Computed values

We ran SG4 on Cu2Ag2In (Cm, No. 8) and found that its E_form is 0.02 eV/atom.

When Sc3Bi2AgSe8 (R3m, No. 160) is calculated with MACE-MPA-0 (machine-learned potential), the E_form is -1.04 eV/atom.

We ran DFT-PBEsol on ordered Zn0.5Cd0.5S0.25Te0.75 (C2, No. 5) and found that its E_form is -0.45 eV/atom.

When ScGaAlN3 (I4mm, No. 107) is calculated with DFT-r2SCAN, the E_form is -1.21 eV/atom.